Q: What does r2SCAN+rVV10 give for the band of the antisymmetric Al-O stretch of O bonded to two Al and Hf (mixed with the skeletal bend at Hf bonded to Cl and three O; 3 modes per cell) at the reacting site after the step O-H* + (O)2HfCl2* → (O)3HfCl* + HCl (earlier: HfCl4 binds at O-H and loses Cl as HCl, then the grafted group loses Cl as HCl to another O-H) on hydroxylated alpha-Al<sub>2</sub>O<sub>3</sub> (0001) carrying 15.3 × 10¹⁴ bridging OH/cm² (1.4 nm² cell) (remark: such values missed their lab check in r2SCAN+rVV10; the product may have lower forms; less sure, as it couples to atoms that were held)?
A: The intensity-weighted centroid of the harmonic frequencies is 639 cm^-1 and the vibrational wavenumber in the harmonic approximation with hydrogen exchanged for deuterium is 636 cm^-1.

Q: What does r2SCAN+rVV10//rev-vdW-DF2 give for the surface step Si(CH<sub>3</sub>)<sub>3</sub>(N(C(CH<sub>3</sub>)(NCH<sub>3</sub>))(CH<sub>3</sub>))* → Si(CH<sub>3</sub>)<sub>3</sub>* + Me-amd* on Co(0001) (Me-amd: N,N'-dimethylacetamidinate) (remark: not checked against measurements)?
A: The Δ<sub>r</sub>E for separately adsorbed species is -0.67 eV.

Q: What does r2SCAN+rVV10//rev-vdW-DF2 give for the reaction CH3CH2I* → C2H5* + I* on Mo(110) precovered with 10.7 F per nm² (1.12 nm² cell) (remark: not checked against measurements; the layer rearranges into a higher form than its reference, and a lower one may exist; the layer has a lower arrangement that the search missed)?
A: The Δ<sub>r</sub>E for separately adsorbed species is -1.83 eV.

Task: estimate the PBEsol ΔSCF on r2SCAN+rVV10 geometries result for a surface O atom (bonded to 3 Hf, and to In of the adsorbate; 1.4 Å below the adsorbate-free surface's top heavy atom) beside intact adsorbed InCl3 on surface-hydroxylated m-HfO<sub>2</sub>(-111) (2.3 OH_t and 2.3 OH_br per nm²) (coverage 0.76 per nm²) (remark: its lab check passed, but had no case like this).
Answer: O 1s core ionization energy (relative to the vacuum level of the surface with no adsorbate, calibrated using one experimental peak) 535.20 eV and O 1s core-level shift with respect to the substrate line -0.14 eV

Q: What does DFT-PBEsol give for Ga on Ge's site next to Si on Ge's site in diamond-cubic Ge (Fd-3m) (at the measured lattice, charge -1, C3v symmetry, local vibrational mode: the 2nd highest of 2, 2-fold degenerate)?
A: The harmonic vibrational frequency (64-site supercell, single k-point) is 377 cm^-1.

Q: What does DFT-HSE06 give for a regular Si-Si bond with added 2 H near the interface of SiO<sub>2</sub> on Si<sub>0.5</sub>Ge<sub>0.5</sub>(001) strained to Si (1.6 Å into the Si0.5Ge0.5 from interface 1) (remark: one site in one model; includes a wider rearrangement of the stack; its depth differs with its charge; not checked against measurements)?
A: The binding energy (positive if bound) relative to 2 separate atoms of interstitial H 8.4 Å into the Si0.5Ge0.5 (Fermi level at the VBM of Si0.5Ge0.5) is 2.46 eV, the binding energy (positive if bound) relative to 2 separate atoms of interstitial H 8.4 Å into the Si0.5Ge0.5 (Fermi level at mid-gap of Si0.5Ge0.5) is 2.66 eV and the binding energy (positive if bound) relative to 2 separate atoms of interstitial H 8.4 Å into the Si0.5Ge0.5 (Fermi level at the CBM of Si0.5Ge0.5) is 1.92 eV.

Q: What does r2SCAN+rVV10 with HSE06 band edges give for Bi-site Cu (Cu<sub>Bi</sub>) in monoclinic BiSbTe<sub>3</sub> (P2/m) (an ordered alloy, in the growth that favours it most, with chemical potentials relative to the elements of -0.14 eV for Cu and -0.67 eV for Bi) (remark: an unsure finite-size correction; not checked against measurements)?
A: The defect formation energy at the valence band maximum (q = -2) is 0.79 eV and the defect formation energy with E<sub>F</sub> halfway between the VBM and CBM is 0.18 eV.

Q: What does rev-vdW-DF2 give for an ordered monolayer of the carboxylic acid C12H24O3 (R-COOH → RCOO* + ½ H2, R = 11-hydroxyundecyl) on bare Rh(111) (4.6 molecules per nm², 2 per cell) (remark: not checked against measurements)?
A: The reaction energy per molecule relative to the uncoated surface and gas-phase molecules (negative = favorable) is -1.77 eV, the reaction energy per unit area relative to the uncoated surface and gas-phase molecules (negative = favorable) is -8.1 eV/nm² and the Φ<sub>bare</sub> is 5.46 eV.